According to BLYP, PZT 50/50 [P4mm] (remark: doubtful: it relaxed to a cell whose proportions differ from the given one's by over 8%) has an energy of formation of -2.7 eV/atom.